First-principles data

Ge₅C₇ (Cm), -3.6% (001) biaxial strain, out-of-plane dimension fixed | r²SCAN | density of states within about 0.4 eV of the Fermi energy 0.172 states/eV per atom | direction-averaged in-plane stress σ_ip (positive for tension) -18.01 GPa
V2Mo (P63/mmc), on the lattice of Fe2Mo | GGA-PBEsol | mean nearest-neighbour (NN) spacing 2.416 Å | avg. NN distance at the V site (6 neighbors) 2.326 Å
Ru₂AgCu₅ (P3m1) | GGA-PBEsol | formation energy from the elements 0.24 eV atom⁻¹
NpOSe (P4/nmm), uniaxial [100] strain of +2.4% | TASK (remark: doubtful) | density of states within about 0.2 eV of the Fermi energy 0.857 states/eV per atom | spin polarization near the Fermi level 98.50 %
K₄Au₂PBi (Amm2) | GGA-PBEsol (remark: doubtful) | hole effective mass m_h* harmonically averaged over directions 1.154 m0
Na₂TlPO₄ (I-42m) | SevenNet-l3i5 (machine-learned potential) | compression modulus 48 GPa
Sr₂MgTe₃ (P-3m1) | r²SCAN | hole effective mass m_h* harmonically averaged over directions 0.366 m0 | G_H 21.31 GPa | Young's modulus E in the Hill approximation 54.11 GPa | elastic stiffness constant C11 62.70 GPa | elastic stiffness constant C12 26.98 GPa
Mo₄CrW₅Co₂ (C2/m) | PET-OMat-S (machine-learned potential) (remark: without LO-TO splitting) | ω_max(Γ) 348 cm^-1